Calculated properties

crystal & theory & shortest C-Ru distance (adsorbate C, surface Ru) [Å] & length of the longest C-C bond within the adsorbed species [Å] \\
\hline
CH$_{3}$C(CH)CC(CH)CH$_{3}$_ads on ruthenium (10-11) & rev-vdW-DF2 & 2.02 & 1.52 \\